Computed values

Hf5In [P4/mmm] by r2SCAN+SOC => average volume per atom 22.1 Å3/atom
vanadium digermanide [Fddd, #70] by HSEsol+SOC => average volume per atom 13.9 Å3/atom
GdHBr2 [P63/mmc, #194] by HSE06+D3(BJ) => average volume per atom 21.6 Å3/atom
HfNb5 [Cmmm, #65] by mBEEF => average volume per atom 18.1 Å3/atom
Cd4Te3Se [Amm2] by r2SCAN => average volume per atom 35.3 Å3/atom
Y2TaNbSi2 [P-4m2, #115] by PET-OMat-S (machine-learned potential) => average volume per atom 20.8 Å3/atom
GaIn6Sb2As5 [R3m, #160] by PET-OMat-S (machine-learned potential) => average volume per atom 30.8 Å3/atom
B5N4P [Imm2, #44] by r2SCAN => average volume per atom 7.0 Å3/atom
SrTaN2 [R-3m, #166] by AM05 => average volume per atom 12.9 Å3/atom
PbSnS2 [R-3m, #166] by HSE06 => average volume per atom 25.6 Å3/atom
NiCu2Al [P4/mmm] by r2SCAN => average volume per atom 11.6 Å3/atom
TiMoGeSi3 [C2, #5] by MS0 => average volume per atom 14.1 Å3/atom